AcAuSe2 (R-3m)
functional: r²SCAN
magnetization M: 0.00 Bohr magnetons per atom

hexagonal BaPdBi intermetallic (P-6m2)
functional: r²SCAN+rVV10
magnetization M: 0.00 Bohr magnetons per atom

trigonal potassium lithium antimonide K5Li5Sb2 (P-3m1)
functional: r²SCAN
magnetization M: 0.00 Bohr magnetons per atom

trigonal lithium lead selenide Li2PbSe2 (P-3m1)
functional: r²SCAN+rVV10
magnetization M: 0.00 Bohr magnetons per atom

hexagonal potassium sodium telluride KNaTe (P6_3mc)
functional: r²SCAN
magnetization M: 0.00 Bohr magnetons per atom

tetragonal Mg2Ru2Al intermetallic (I4/mmm)
functional: r²SCAN
remark: the magnetic order is undecided
magnetization M: 0.00 Bohr magnetons per atom

cubic LiMgPdCu intermetallic (F-43m)
functional: r²SCAN
magnetization M: 0.00 Bohr magnetons per atom

hexagonal terbium scandium sulfide TbSc4S5 (P6_3/mmc)
functional: r²SCAN
remark: 4f moments left out
magnetization M: 0.00 Bohr magnetons per atom